Calculated properties

[r2SCAN molecular dynamics] restructured model of amorphous Si3N4 containing NH2 and NH, one impact of a neutral 50 eV Ar atom, incident at 55° from the normal, on a line that passes 1.34 Å from H 2.4 Å below the top and 1.36 Å from N 3.0 Å below the top, slab at 0 K, depths below the host's highest atom, negative above it (remark: one trajectory, not a mean; a learned potential made the glass): total kinetic energy of the slab atoms after 151 fs = 13.95 eV, total kinetic energy of the slab atoms after 191.5 fs = 12.97 eV, total kinetic energy of the slab atoms after 273.4 fs = 10.61 eV
[r2SCAN+rVV10] a free-standing (10-10) film of 10 cation layers cut from α (corundum, R-3c) Ga2O3, indexed on a 5.0 × 5.0 × 13.4 Å cell, with 3 H2O taken up on each face per 67 Å² cell (remark: not checked against measurements): mean Bader charge of the cations in cation layer 1, counted inward from the surface and averaged over the two faces = 1.94 e, mean Bader charge of the cations in cation layer 2, counted inward from the surface and averaged over the two faces = 1.96 e, mean Bader charge of the cations in cation layer 3, counted inward from the surface and averaged over the two faces = 1.97 e, mean Bader charge of the cations in cation layer 4, counted inward from the surface and averaged over the two faces = 1.97 e, mean Bader charge of the cations in cation layer 5, counted inward from the surface and averaged over the two faces = 1.98 e
[HSE06] θ-Al2O3 (space group C2/m), Mg(Al), charge +1, spin 1, on the Al site with 6 O at a mean 1.93 Å, about Cs symmetry, nucleus: O with 3 Al at 1.77 to 1.90 Å, 3.06 Å from the atom with the most spin: a_iso(¹⁷O) = -2.29 MHz, anisotropic ¹⁷O hyperfine coupling constant b (A∥ = a + 2b) = -2.61 MHz, ¹⁷O quadrupolar coupling constant C_Q = 2.33 MHz, asymmetry parameter η = 0.39, ∫(ρ↑ − ρ↓) dV over the atom's Voronoi cell = 0.032 electrons, s contribution to the site's PAW-sphere spin magnetisation = 0.001 electrons
[HSE06 at r2SCAN's lattice] zinc-blende AlAs (space group F-43m), O on As's site next to a vacancy of Al, charge -2, C3v symmetry, local vibrational mode: the 3rd highest of 4, in a phonon gap (remark: its lab check passed, but had no case like this): harmonic frequency calculated in the 64-atom host supercell with one k-point = 269 cm⁻¹